{"formula": "Ta", "sg": "Im-3m, #229", "case": "randomly placed Re atoms on Ta sites, 12.0 per 100 lattice sites", "xc": "PBEsol", "density of states at the Fermi level [states/(eV atom)]": 1.0}